First-principles data

With r²SCAN, we obtain for a neutral missing N atom (site 2 of 4) in Al₅GaN₄P₂ [P3m1] (36-site supercell, all Δμ = 0 relative to the elemental phases) a formation enthalpy of 5.7 eV.

Calculations on neutral antisite In on the Bi sublattice (site 2 of 2) in Bi₃SnIn₁₂ [P4/mmm] (32-site supercell, all Δμ = 0 relative to the elemental phases) with GGA-PBEsol yield a formation enthalpy of -0.1 eV.

Calculations on a neutral Al-on-Sn antisite (site 3 of 3) in Sr2Ag3AlSn4 [P-4m2] (30-atom cell, from the pure elements) with HSE (remark: doubtful: it includes the strain energy of another functional's geometry) yield a formation enthalpy of 0.4 eV.

With r²SCAN, we obtain for neutral antisite B on the Pt sublattice (12-fold site) in Pt₃CaB [Pm] (30-site supercell, all Δμ = 0 relative to the elemental phases) a formation enthalpy of 2.5 eV.

Calculations on a neutral missing Si atom (site 1 of 4) in SnSi₇Ge₈ [P-42m] (32-site supercell, all Δμ = 0 relative to the elemental phases) with HSE (remark: doubtful: it includes the strain energy of another functional's geometry) yield a formation enthalpy of 2.9 eV.

With SevenNet-0 (machine-learned potential), we obtain for a neutral missing In atom (site 4 of 7) in In₇As₅Sb₂ [Cm] (42-site supercell, all Δμ = 0 relative to the elemental phases) a formation enthalpy of 1.4 eV.

Calculations on a neutral missing Ru atom in Al₄Co₂CuRu [I4/mmm] (32-site supercell, all Δμ = 0 relative to the elemental phases) with r²SCAN yield a formation enthalpy of 1.6 eV.

Calculations on neutral interstitial Ar in ZnSrB₂O₅ [C2] (27-site supercell, all Δμ = 0 relative to the elemental phases) with GGA-PBEsol yield a formation enthalpy of 2.7 eV.

With MACE-MPA-0 (machine-learned potential), we obtain for neutral interstitial N in Pt₉MnSc₂ [P4/mmm] (24-site supercell, all Δμ = 0 relative to the elemental phases) a formation enthalpy of 2.1 eV.

Calculations on neutral interstitial Cu in In₅N₂PAs₂ [Cm] (30-site supercell, all Δμ = 0 relative to the elemental phases) with HSE (remark: doubtful: it includes the strain energy of another functional's geometry) yield a formation enthalpy of 0.5 eV.

Calculations on neutral antisite Fe on the Ti sublattice in Al₃FeTi₃Si₂ [P31m] (27-site supercell, all Δμ = 0 relative to the elemental phases) with AM05 (remark: doubtful: it includes the strain energy of another functional's geometry) yield a formation enthalpy of 1.8 eV.

With r²SCAN, we obtain for a neutral missing Al atom (site 2 of 2) in Al₃In₅As₈ [P222] (32-site supercell, all Δμ = 0 relative to the elemental phases) a formation enthalpy of 4.3 eV.

Calculations on a neutral Ge interstitial in SiGe [Amm2] (under +1.5% of biaxial strain in the (10-10) plane, 32-atom cell, Ge-rich) with HSE (remark: doubtful: it includes the strain energy of another functional's geometry) yield a formation enthalpy of 3.9 eV.

With PET-MAD-S 1.6+D3(BJ) (machine-learned potential), we obtain for neutral antisite Sn on the Zr sublattice in SnZr₂Hf₂S₁₀ [P-1] (30-site supercell, all Δμ = 0 relative to the elemental phases) a formation enthalpy of 4.0 eV.

With optB86b-vdW, we obtain for a neutral missing Sn atom (next to 2 S and 4 Se) in Sn₃HfS₆Se₂ [Pm] (24-site supercell, all Δμ = 0 relative to the elemental phases) (remark: doubtful: it includes the strain energy of another functional's geometry) a formation enthalpy of 3.4 eV.

With r²SCAN, we obtain for neutral antisite Sc on the Al sublattice (next to 6 Al and 8 Sc) in Al₃IrSc₄ [Pmmm] (32-site supercell, all Δμ = 0 relative to the elemental phases) a formation enthalpy of 1.4 eV.